Simulation summary

Within DFT-PBE, a free-standing 2D crystal of GeBiSbTe4 (both in-plane lattice constants changed by +0.5%) (remark: doubtful) is found to have an electron affinity χ of 4.97 eV.
Within PW91, a free-standing 2D crystal of SnGeBi4S8 is found to have an electron affinity χ of 5.26 eV.
Within DFT (LDA), a sheet of Mo2SSe3 (+0.8% biaxial strain in its plane) (remark: doubtful) is found to have an electron affinity χ of 4.45 eV.
A free-standing 2D crystal of GaS (gallium(II) sulfide) was studied in MS2, where its electron affinity χ equals 3.76 eV.